Cr2Ge (chromium germanide) (No. 140); r²SCAN; mean atomic volume: 15 Å^3/atom
CdMn2WO6 (cadmium manganese tungsten oxide) (No. 146); r2SCAN+U+rVV10; modulus of elasticity in shear: 55 GPa; elastic modulus: 146 GPa